DFT results

Within HSE03, Sc3YAlN5 (R3m) is found to have a calculated energy gap of 0.9 eV.
Within PBEsol, chalcopyrite copper indium diselenide (I4̄2d) is found to have a ΔE_f of -0.4 eV atom⁻¹. In the lab, CuInSe2 (I-42d) shows a formation enthalpy of -200 kJ/mol, or -0.52 eV/atom.
Within PBE+U, Na₄Cr₃Fe₃O₁₂ (F222) is found to have a maximum local spin moment of 4.190 Bohr magnetons.
Within PBEsol, AgAuClBr (P3m1) is found to have a crystal density of 6.541 g/cm3, a mean nearest-neighbor separation of 2.552 Å, a unit-cell parameter a of 4.368 Å, a lattice parameter c of 6.457 Å and a mean distance between the gold site and the 4 closest atoms of 2.626 Å.
Within PBEsol, Ba₂TiPbO₆ (Amm2) is found to have an effective mass of electrons of 0.56 m0.
Within SevenNet-0+D3(BJ) (machine-learned potential), Hf₃S₄Se₂ (P3̄m1) ((0001) in-plane biaxial strain of +1%) is found to have a ΔE vs. the undeformed cell of 2.023 meV/atom and an avg. in-plane stress (+ = tension) of 1.445 GPa.
Within r2SCAN, potassium hexafluorohafnate (Fm3̄m) is found to have a crystal density of 4.068 g/cm3, a mean nearest-neighbor separation of 2.208 Å and a mean distance between the hafnium site and the 6 closest atoms of 1.983 Å. Experimentally, K2HfF6 (C2/c) has a density of 4.76 g/cm³.
Within PBEsol, Ni2SSe (R-3m) is found to have a bulk modulus B_0 of 145 GPa.
Within PBE, Al3As2Sb (P3m1) is found to have an aggregate shear-wave velocity V_S of 3.037 km s⁻¹ and a Debye temperature (elastic) of 340.3 K.
tungsten phosphide (I4₁md) (under uniaxial strain of +2% in the [100] direction) was studied in PBEsol, where its lattice parameter c equals 11.03 Å, its crystal density equals 12.39 g/cm3, its mean nearest-neighbor separation equals 2.456 Å, its shortest center-to-vertex distance in the W coordination polyhedron equals 2.455 Å, its longest W bond length in the first coordination shell equals 2.466 Å and its ⟨ε_⊥⟩ equals -0.671 %. As measured, unstrained WP (Pnma) has a density of 12.365 g/cm³ (X-ray).
A sheet of CrCl3 was studied in PBE, where its lowest q = 0 optical phonon frequency ν_opt (minus sign if imaginary) equals 106.7 cm⁻¹.
Within PBE, HgCd3S3Se (P3m1) is found to have a crystal density of 5.435 g/cm3, a mean nearest-neighbor separation of 2.592 Å, a unit-cell parameter a of 4.253 Å, a lattice parameter c of 13.90 Å and a mean distance between the cadmium site and the 4 closest atoms of 2.593 Å.